First-principles data

Formula & System & Theory & Remark & Stable charge with the Fermi level at the VBM of bixbyite In2O3 [e] & Stable charge with the Fermi level at the CBM of bixbyite In2O3 [e] \\
\hline
N_O near the a-Al2O3/bixbyite In2O3(001) interface & located in bixbyite-type In2O3 at a distance of 0.1 Å from interface 1 & TASK & one site in one model; shallow levels aren't counted; includes a wider rearrangement of the stack & 3 & -1 \\